r2SCAN+rVV10 predicts that the etch step (*O)3SiF + HF(g) + HF(g) → (*O)2SiF2 + *OH + HF(g) (HF breaking the Si-O back bond, with a second HF as the proton's relay) on α-cristobalite SiO2(101) surface with a coverage of 4.9 F/nm² (1.63 nm² surface cell) (remark: not checked against measurements; a better way to the gas may need less) has a desorption energy of the gas-phase product of 0.35 eV.